Computed values

[PBEsol on r²SCAN+rVV10 geometries] free-standing ZrO2 slab (parent phase: polar orthorhombic Pca21, orientation: (001), cation layers: 3), 1 O²⁻ relocated to the positive face from the negative face for every 53 Å², 1 by 2 surface cell, polar direction parallel to c (remark: not checked against measurements; the bare film is only metastable; it may have no barrier to the lower form; only metastable): reaction energy per pair of charges placed on the surfaces, relative to the clean slab (negative if favourable) = -2.047 eV
[LDA on r²SCAN+rVV10 geometries] a free-standing (011) film of 8 cation layers cut from polar orthorhombic (Pca21) HfO2, polar axis c, 1×2 cell, with 3 × (F⁻ added on the positive face and O replaced by F on the negative face) per 74 Å² cell (remark: not checked against measurements; includes the effect of the field from its faces' net charge; the bare film is only metastable; it may have no barrier to the lower form; only metastable): ΔE per added surface charge pair vs. the bare slab (HF consumed, H2O released, ΔE < 0 is favorable) = -3.396 eV